Simulation summary

Al3 B5 N8 [Pm, no. 6]
functional: LDA
calculated Eg^dir: 1.993 eV

tricadmium diphosphide (Cd3P2) [Pn-3m, no. 224]
functional: PBEsol
remark: doubtful
D(E) averaged from about 0.2 eV below to about 0.2 eV above EF: 0.112 states/eV per atom

S1 Se1 W1, sheet
functional: revPBE
remark: without LO-TO splitting
top zone-centre optical mode: 404 cm-1

WPF [P-6m2]
functional: rev-vdW-DF2
density: 8.641 g/cm³
mean NN distance: 2.417 Å
unit cell dimension a: 2.829 Å
unit-cell parameter c: 12.96 Å
W-site bond distance averaged over the first neighbor shell: 2.554 Å